La-Ag-In compound La₁₂AgIn₃ (P4/mmm) by r²SCAN -> average QTAIM charge of La 0.56 e, average QTAIM charge of Ag -1.53 e, average QTAIM charge of In -1.72 e
Ta5Ga2Ge (I4/mcm) by r²SCAN -> average QTAIM charge of Ta 0.61 e, average QTAIM charge of Ga -0.94 e, average QTAIM charge of Ge -1.19 e